First-principles data

Within r²SCAN, orthorhombic Ni6Mg6La (No. 71) is found to have a ⟨q_Bader⟩(La) of 1.06 e, a ⟨q_Bader⟩(Mg) of 1.41 e and a ⟨q_Bader⟩(Ni) of -1.59 e.

Within r²SCAN, rhombohedral In2Ni3Te2 (No. 166) is found to have a ⟨q_Bader⟩(Ni) of -0.15 e, a ⟨q_Bader⟩(In) of 0.57 e and a ⟨q_Bader⟩(Te) of -0.36 e.

Ba6Sr12Ca (R-3) was studied in r²SCAN, where its ⟨q_Bader⟩(Ba) equals 0.27 e, its ⟨q_Bader⟩(Sr) equals -0.03 e and its ⟨q_Bader⟩(Ca) equals -1.23 e.

CaLaTe2 (R-3m) was studied in r2SCAN+rVV10, where its ⟨q_Bader⟩(Ca) equals 1.43 e, its ⟨q_Bader⟩(La) equals 1.54 e and its ⟨q_Bader⟩(Te) equals -1.48 e.

Within r²SCAN, WMo (Fd-3m) is found to have a ⟨q_Bader⟩(W) of -0.15 e and a ⟨q_Bader⟩(Mo) of 0.15 e.

Within r²SCAN, Ba2Zr2O5 (P4/mmm) is found to have a ⟨q_Bader⟩(Ba) of 1.42 e, a ⟨q_Bader⟩(Zr) of 2.10 e and a ⟨q_Bader⟩(O) of -1.41 e.

orthorhombic Li2NaAsO4 (No. 31) was studied in r²SCAN, where its ⟨q_Bader⟩(Na) equals 0.88 e, its ⟨q_Bader⟩(Li) equals 0.90 e, its ⟨q_Bader⟩(As) equals 2.80 e and its ⟨q_Bader⟩(O) equals -1.37 e.

Within r²SCAN, rhombohedral Sc3Tl2CsF12 (No. 166) is found to have a ⟨q_Bader⟩(Cs) of 0.93 e, a ⟨q_Bader⟩(Tl) of 0.88 e, a ⟨q_Bader⟩(Sc) of 2.26 e and a ⟨q_Bader⟩(F) of -0.79 e.

Within r2SCAN+rVV10, 2H-NbTe2 (P63/mmc) is found to have a ⟨q_Bader⟩(Nb) of 1.21 e and a ⟨q_Bader⟩(Te) of -0.60 e.

Within r²SCAN, TiCo6Al5 (Cmmm) is found to have a ⟨q_Bader⟩(Ti) of 1.38 e, a ⟨q_Bader⟩(Co) of -1.84 e and a ⟨q_Bader⟩(Al) of 1.93 e.

Within r2SCAN+rVV10, Cs2Ni3S4 (P63/mmc) is found to have a ⟨q_Bader⟩(Cs) of 0.80 e, a ⟨q_Bader⟩(Ni) of 0.49 e and a ⟨q_Bader⟩(S) of -0.77 e.

Within r2SCAN+rVV10, CsTaI6 (C2/c) is found to have a ⟨q_Bader⟩(Cs) of 0.84 e, a ⟨q_Bader⟩(Ta) of 1.92 e and a ⟨q_Bader⟩(I) of -0.46 e.